First-principles data

[GGA-PBEsol] NiSi in Pnma, no. 62, randomly distributed Ge_Si substitutional defects, 6.2 defects per 100 lattice sites, i.e. 12% of the Si sublattice: density ρ = 6.39 g/cm³, volumetric strain with respect to the ideal crystal with an equal number of sites (error bar of at least 0.5 percentage points) = 1.4 %
[r2SCAN+rVV10] wurtzite AlN with 8.33% Sr and 8.33% Hf on the cation sublattice, fully relaxed, single Al40Sr4Hf4N48 SQS: density ρ = 4.276 g/cm³, effective polar phonon frequency perpendicular to c = 595 cm⁻¹, ω_eff,∥ of the polar phonons (∥ c) = 518 cm⁻¹
[GGA-PBEsol] PdAl in P2_13, no. 198, randomly distributed Pd_Al substitutional defects, 6.2 defects per 100 lattice sites, i.e. 12% of the Al sublattice: density ρ = 8.28 g/cm³, volumetric strain with respect to the ideal crystal with an equal number of sites (error bar of at least 0.5 percentage points) = 1.0 %
[r2SCAN+rVV10] tetragonal P42/nmc phase of HfO2 in which aluminum replaces 6.25% of the cations, filling consecutive cation planes normal to the polar phase's b axis one at a time, and 1.56% of the oxygen atoms are removed for charge balance, no external stress, supercell composition Hf30Al2O63: density ρ = 10.142 g/cm³
[GGA-PBEsol] HfN in Fm-3m, no. 225, randomly distributed H_N substitutional defects, 12.0 defects per 100 lattice sites, i.e. 24% of the N sublattice: density ρ = 13.9 g/cm³, volumetric strain with respect to the ideal crystal with an equal number of sites (error bar of at least 0.5 percentage points) = -0.1 %
[r2SCAN+rVV10] wurtzite GaN with Nd on 8.33% of the cation sites, stress-free, one quasi-random Ga44Nd4N48 cell: density ρ = 6.266 g/cm³, effective polar phonon frequency perpendicular to c = 522 cm⁻¹, ω_eff,∥ of the polar phonons (∥ c) = 489 cm⁻¹
[r2SCAN+rVV10] Pca2₁ HfO2, (001) film, εxx = εyy = +3%: density ρ = 10.112 g/cm³, effective phonon frequency of the polar modes = 273 cm⁻¹
[GGA-PBEsol] RuSi in Pm-3m, antisite disorder, long-range order parameter 0.91, where 1 is ordered and 0 random: density ρ = 8.55 g/cm³, volumetric strain with respect to the ideal crystal with an equal number of sites (error bar of at least 0.5 percentage points) = 1.3 %